First-principles data

With r2SCAN meta-GGA, we obtain for the point defect O_i in hexagonal La2O3 (q = 0, O site (6 × La, 2.73 Å)) a QTAIM charge of a single La atom 3.1 Å away from the defect centre of 2.10 e, an O Bader charge averaged over 2 atoms located 3.2 Å from the center of the defect of -1.37 e, an O Bader charge averaged over 2 atoms located 3.3 Å from the center of the defect of -1.37 e, a La Bader charge averaged over 2 atoms located 3.4 Å from the center of the defect of 2.09 e, an O Bader charge averaged over 2 atoms located 3.4 Å from the center of the defect of -1.44 e and a QTAIM charge of a single O atom 4.0 Å away from the defect centre of -1.34 e.